DFT results

Task: estimate the G₀W₀@r2SCAN (with r2SCAN's spin-orbit coupling added) result for defect chalcopyrite Al$_2$CdTe$_4$ (space group I-4).
Answer: theoretical G0W0+SOC direct band gap 2.75 eV and theoretical ΔE$_g$ (direct minus fundamental, SOC-corrected G0W0) 0.00 eV

Task: estimate the G₀W₀@r2SCAN (with r2SCAN's spin-orbit coupling added) result for CdZnS$_2$ (cadmium zinc sulfide) (space group I-42d).
Answer: theoretical G0W0+SOC direct band gap 2.87 eV and theoretical ΔE$_g$ (direct minus fundamental, SOC-corrected G0W0) 0.00 eV

Q: What does G₀W₀@r2SCAN (with r2SCAN's spin-orbit coupling added) give for Na3AuTe2 (space group Ibam)?
A: The theoretical G0W0+SOC direct band gap is 3.81 eV and the theoretical ΔE$_g$ (direct minus fundamental, SOC-corrected G0W0) is 0.34 eV.

Q: What does G₀W₀@r2SCAN (with r2SCAN's spin-orbit coupling added) give for Y$_2$C$_2$O$_{10}$S (space group C2/c)?
A: The theoretical G0W0+SOC direct band gap is 8.48 eV and the theoretical ΔE$_g$ (direct minus fundamental, SOC-corrected G0W0) is 0.04 eV.

Q: What does G₀W₀@r2SCAN (with r2SCAN's spin-orbit coupling added) give for barium hexaselenodiphosphate(IV) (space group P2$_1$/c)?
A: The theoretical G0W0+SOC direct band gap is 3.80 eV and the theoretical ΔE$_g$ (direct minus fundamental, SOC-corrected G0W0) is 0.13 eV.

Q: What does G₀W₀@r2SCAN (with r2SCAN's spin-orbit coupling added) give for Zn$_2$SeCl$_2$ (space group C2)?
A: The theoretical G0W0+SOC direct band gap is 4.44 eV and the theoretical ΔE$_g$ (direct minus fundamental, SOC-corrected G0W0) is 0.00 eV.

Task: estimate the G₀W₀@r2SCAN (with r2SCAN's spin-orbit coupling added) result for Sb$_2$O$_5$C (space group Cc).
Answer: theoretical G0W0+SOC direct band gap 5.61 eV and theoretical ΔE$_g$ (direct minus fundamental, SOC-corrected G0W0) 0.16 eV

Task: estimate the G₀W₀@r2SCAN (with r2SCAN's spin-orbit coupling added) result for LiScTe$_2$ (lithium scandium telluride) (space group P-3m1).
Answer: theoretical G0W0+SOC direct band gap 2.12 eV and theoretical ΔE$_g$ (direct minus fundamental, SOC-corrected G0W0) 0.78 eV

Task: estimate the G₀W₀@r2SCAN result for chalcopyrite magnesium silicon diphosphide (space group I-42d).
Answer: theoretical G0W0+SOC direct band gap 2.32 eV and theoretical ΔE$_g$ (direct minus fundamental, SOC-corrected G0W0) 0.00 eV

Q: What does G₀W₀@r2SCAN (with r2SCAN's spin-orbit coupling added) give for barium cadmium diphosphate (space group P-1)?
A: The theoretical G0W0+SOC direct band gap is 7.11 eV and the theoretical ΔE$_g$ (direct minus fundamental, SOC-corrected G0W0) is 0.14 eV.

Task: estimate the G₀W₀@r2SCAN (without spin-orbit coupling, for such light atoms) result for lithium borofluoride (space group I-4).
Answer: theoretical G0W0+SOC direct band gap 14.55 eV and theoretical ΔE$_g$ (direct minus fundamental, SOC-corrected G0W0) 0.12 eV

Task: estimate the G₀W₀@r2SCAN (with r2SCAN's spin-orbit coupling added) result for CdBi$_3$O$_5$I (space group P2$_1$).
Answer: theoretical G0W0+SOC direct band gap 3.01 eV and theoretical ΔE$_g$ (direct minus fundamental, SOC-corrected G0W0) 0.00 eV

Q: What does G₀W₀@r2SCAN (with r2SCAN's spin-orbit coupling added) give for AuAlSe$_2$ (gold aluminum selenide) (space group R-3m)?
A: The theoretical G0W0+SOC direct band gap is 2.74 eV and the theoretical ΔE$_g$ (direct minus fundamental, SOC-corrected G0W0) is 0.53 eV.

Task: estimate the G₀W₀@r2SCAN (with r2SCAN's spin-orbit coupling added) result for FrCl3 (space group R-3m).
Answer: theoretical G0W0+SOC direct band gap 5.30 eV and theoretical ΔE$_g$ (direct minus fundamental, SOC-corrected G0W0) 0.05 eV

Task: estimate the G₀W₀@r2SCAN (with r2SCAN's spin-orbit coupling added) result for Tl$_4$GeO$_4$ (space group I-4).
Answer: theoretical G0W0+SOC direct band gap 3.34 eV and theoretical ΔE$_g$ (direct minus fundamental, SOC-corrected G0W0) 0.06 eV

Task: estimate the G₀W₀@r2SCAN (with r2SCAN's spin-orbit coupling added) result for cesium tetrafluoroarsenite (space group Cc).
Answer: theoretical G0W0+SOC direct band gap 8.00 eV and theoretical ΔE$_g$ (direct minus fundamental, SOC-corrected G0W0) 0.00 eV